{"formula": "ZnO", "sg": "P63mc", "xc": "r2SCAN with spin–orbit coupling", "remark": "The undoped crystal's own electrons and holes change the coefficient by 10 μV/K or more up to 10¹⁸ per cm³ at 900 K, and the second set's often at heavier doping and lower temperature too. Those values hang on the gap, and on giving electrons and holes the same relaxation time. r2SCAN usually makes a gap too narrow. HSE06 gives these bands a gap of 2.42 eV", "S_undoped(600 K) with DOS scattering [uV/K]": -916, "S_undoped(900 K) with DOS scattering [uV/K]": -598}
{"formula": "La₂ZrS₅", "sg": "Pnma", "xc": "r2SCAN with spin–orbit coupling", "S_undoped(900 K) with DOS scattering [uV/K]": 120}
{"formula": "ScNbCo2Bi2", "sg": "Pmn21", "xc": "r2SCAN with spin–orbit coupling", "remark": "The undoped crystal's own electrons and holes change the coefficient by 10 μV/K or more up to 10¹⁹ per cm³ at 900 K, and the second set's often at heavier doping and lower temperature too. Those values hang on the gap, and on giving electrons and holes the same relaxation time. HSE06 gives these bands a gap of 1.01 eV", "S_undoped(600 K) with DOS scattering [uV/K]": 406, "S_undoped(900 K) with DOS scattering [uV/K]": 181}
{"formula": "tungsten sulfoselenide", "sg": "P6̄m2", "xc": "r2SCAN with spin–orbit coupling", "remark": "The undoped crystal's own electrons and holes change the coefficient by 10 μV/K or more up to 10¹⁸ per cm³ at 600 K and up to 10¹⁹ at 900 K, and the second set's often at heavier doping and lower temperature too. Those values hang on the gap, and on giving electrons and holes the same relaxation time. r2SCAN usually makes a gap too narrow. HSE06 gives these bands a gap of 0.98 eV", "S_undoped(600 K) with DOS scattering [uV/K]": -162, "S_undoped(900 K) with DOS scattering [uV/K]": -143}
{"formula": "Ti₃B₄", "sg": "Immm", "xc": "HSE06 with spin–orbit coupling", "S_undoped(300 K) with DOS scattering [uV/K]": -11, "S_undoped(600 K) with DOS scattering [uV/K]": -17, "S_undoped(900 K) with DOS scattering [uV/K]": -21}
{"formula": "BaSrZnP2", "sg": "Cmc21", "xc": "r2SCAN with spin–orbit coupling", "remark": "The undoped crystal's own electrons and holes change the coefficient by 10 μV/K or more up to 10¹⁸ per cm³ at 900 K, and the second set's often at heavier doping and lower temperature too. Those values hang on the gap, and on giving electrons and holes the same relaxation time. r2SCAN usually makes a gap too narrow. HSE06 gives these bands a gap of 1.28 eV", "S_undoped(600 K) with DOS scattering [uV/K]": -369, "S_undoped(900 K) with DOS scattering [uV/K]": -336}
{"formula": "PtGa", "sg": "P213", "xc": "r2SCAN with spin–orbit coupling", "remark": "The undoped crystal's own electrons and holes change the coefficient by 10 μV/K or more up to 10²¹ per cm³ at 300 K, up to 10²¹ at 600 K and up to 10²¹ at 900 K, and the second set's often at heavier doping and lower temperature too. Those values hang on the overlap, and on giving electrons and holes the same relaxation time. HSE06 gives these bands no gap", "S_undoped(300 K) with DOS scattering [uV/K]": -5, "S_undoped(600 K) with DOS scattering [uV/K]": -18, "S_undoped(900 K) with DOS scattering [uV/K]": -31}
{"formula": "wurtz-kesterite Ag₂CdSnS₄", "xc": "r2SCAN with spin–orbit coupling", "remark": "The undoped crystal's own electrons and holes change the coefficient by 10 μV/K or more up to 10¹⁸ per cm³ at 900 K, and the second set's often at heavier doping and lower temperature too. Those values hang on the gap, and on giving electrons and holes the same relaxation time. r2SCAN usually makes a gap too narrow. HSE06 gives these bands a gap of 1.59 eV", "S_undoped(600 K) with DOS scattering [uV/K]": -748, "S_undoped(900 K) with DOS scattering [uV/K]": -483}
{"formula": "Bi₂Ge₂Te₅", "sg": "R3m", "xc": "r2SCAN with spin–orbit coupling", "remark": "The undoped crystal's own electrons and holes change the coefficient by 10 μV/K or more up to 10¹⁹ per cm³ at 300 K, up to 10²⁰ at 600 K and up to 10²⁰ at 900 K, and the second set's often at heavier doping and lower temperature too. Those values, of which some even have their sign reversed, hang on the overlap, and on giving electrons and holes the same relaxation time. r2SCAN can close a real gap. HSE06 gives these bands no gap", "S_undoped(300 K) with DOS scattering [uV/K]": 66, "S_undoped(600 K) with DOS scattering [uV/K]": 48, "S_undoped(900 K) with DOS scattering [uV/K]": 35}
{"formula": "ordered Hf₀.₅Ti₀.₅S₂", "sg": "P2/m", "xc": "HSE06 with spin–orbit coupling", "S_undoped(600 K) with DOS scattering [uV/K]": 249, "S_undoped(900 K) with DOS scattering [uV/K]": 276}
{"formula": "TaRhGe", "sg": "Pnma", "xc": "r2SCAN with spin–orbit coupling", "remark": "The undoped crystal's own electrons and holes change the coefficient by 10 μV/K or more up to 10²¹ per cm³ at 300 K, up to 10²¹ at 600 K and up to 10²¹ at 900 K, and the second set's often at heavier doping and lower temperature too. Those values hang on the overlap, and on giving electrons and holes the same relaxation time. HSE06 gives these bands no gap", "S_undoped(300 K) with DOS scattering [uV/K]": -23, "S_undoped(600 K) with DOS scattering [uV/K]": -28, "S_undoped(900 K) with DOS scattering [uV/K]": -25}
{"formula": "Ag₂HgSnTeS₃", "sg": "Cm", "xc": "HSE06 with spin–orbit coupling", "S_undoped(600 K) with DOS scattering [uV/K]": -526, "S_undoped(900 K) with DOS scattering [uV/K]": -340}
{"formula": "BaCaMgAs2", "sg": "Cmc21", "xc": "r2SCAN with spin–orbit coupling", "remark": "The undoped crystal's own electrons and holes change the coefficient by 10 μV/K or more up to 10¹⁸ per cm³ at 900 K, and the second set's often at heavier doping and lower temperature too. Those values hang on the gap, and on giving electrons and holes the same relaxation time. r2SCAN usually makes a gap too narrow. HSE06 gives these bands a gap of 1.19 eV", "S_undoped(600 K) with DOS scattering [uV/K]": -292, "S_undoped(900 K) with DOS scattering [uV/K]": -252}
{"formula": "Ba₂Pt₃O₈", "sg": "C2/m", "xc": "r2SCAN with spin–orbit coupling", "remark": "The undoped crystal's own electrons and holes change the coefficient by 10 μV/K or more up to 10¹⁸ per cm³ at 900 K, and the second set's often at heavier doping and lower temperature too. Those values hang on the gap, and on giving electrons and holes the same relaxation time. r2SCAN usually makes a gap too narrow. HSE06 gives these bands a gap of 2.56 eV", "S_undoped(600 K) with DOS scattering [uV/K]": 772, "S_undoped(900 K) with DOS scattering [uV/K]": 535}
{"formula": "Zr₂TiSe₆", "sg": "C2/m", "xc": "HSE06 with spin–orbit coupling", "S_undoped(300 K) with DOS scattering [uV/K]": 720, "S_undoped(600 K) with DOS scattering [uV/K]": 364, "S_undoped(900 K) with DOS scattering [uV/K]": 252}
{"formula": "YScO₂Te", "sg": "P2₁/m", "xc": "r2SCAN with spin–orbit coupling", "S_undoped(900 K) with DOS scattering [uV/K]": 344}
{"formula": "CuPt-ordered GaAs₀.₅P₀.₅", "sg": "R3m", "xc": "r2SCAN with spin–orbit coupling", "S_undoped(900 K) with DOS scattering [uV/K]": -314}
{"formula": "ordered AgGaTe₀.₅Se₁.₅", "sg": "C2", "xc": "r2SCAN with spin–orbit coupling", "remark": "The undoped crystal's own electrons and holes change the coefficient by 10 μV/K or more up to 10¹⁸ per cm³ at 900 K, and the second set's often at heavier doping and lower temperature too. Those values hang on the gap, and on giving electrons and holes the same relaxation time. r2SCAN usually makes a gap too narrow. HSE06 gives these bands a gap of 1.29 eV", "S_undoped(600 K) with DOS scattering [uV/K]": -657, "S_undoped(900 K) with DOS scattering [uV/K]": -428}
{"formula": "Au₂AsP₂", "sg": "C2/m", "xc": "HSE06 with spin–orbit coupling", "S_undoped(300 K) with DOS scattering [uV/K]": -81, "S_undoped(600 K) with DOS scattering [uV/K]": -79, "S_undoped(900 K) with DOS scattering [uV/K]": -76}
{"formula": "BaAg2ZrS4", "sg": "I222", "xc": "r2SCAN with spin–orbit coupling", "S_undoped(600 K) with DOS scattering [uV/K]": 827, "S_undoped(900 K) with DOS scattering [uV/K]": 593}
{"formula": "ordered Ga₀.₂₅Al₀.₇₅Sb", "sg": "P4̄3m", "xc": "HSE06 with spin–orbit coupling", "S_undoped(600 K) with DOS scattering [uV/K]": -718, "S_undoped(900 K) with DOS scattering [uV/K]": -475}
{"formula": "BaGe₇P₁₂", "sg": "R3̄", "xc": "r2SCAN with spin–orbit coupling", "remark": "The undoped crystal's own electrons and holes change the coefficient by 10 μV/K or more up to 10¹⁸ per cm³ at 900 K, and the second set's often at heavier doping and lower temperature too. Those values hang on the gap, and on giving electrons and holes the same relaxation time. r2SCAN usually makes a gap too narrow. HSE06 gives these bands a gap of 1.62 eV", "S_undoped(900 K) with DOS scattering [uV/K]": 439}
{"formula": "Cd₂OTe", "sg": "I4̄2d", "xc": "HSE06 with spin–orbit coupling", "S_undoped(300 K) with DOS scattering [uV/K]": -614, "S_undoped(600 K) with DOS scattering [uV/K]": -270, "S_undoped(900 K) with DOS scattering [uV/K]": -168}
{"formula": "NaSb", "sg": "P2₁/c", "xc": "r2SCAN with spin–orbit coupling", "remark": "The undoped crystal's own electrons and holes change the coefficient by 10 μV/K or more up to 10¹⁸ per cm³ at 600 K and up to 10¹⁹ at 900 K, and the second set's often at heavier doping and lower temperature too. Those values, of which some even have their sign reversed, hang on the gap, and on giving electrons and holes the same relaxation time. r2SCAN usually makes a gap too narrow. HSE06 gives these bands a gap of 0.89 eV", "S_undoped(600 K) with DOS scattering [uV/K]": -521, "S_undoped(900 K) with DOS scattering [uV/K]": -342}